V<sub>2</sub>MoTiN<sub>4</sub> (P-6m2); r²SCAN; formation energy: -1.14 eV/atom
PtLi<sub>8</sub> (I4/mmm); SOGGA11; formation energy: -0.28 eV/atom
Co2WSi3 (P-4m2); PBEsol; formation energy: -0.44 eV/atom
CuInTe<sub>2</sub> (R3m); PBEsol; formation energy: -0.18 eV/atom [experimental value: CuInTe2 (I-42d): formation enthalpy -107.1 kJ/mol]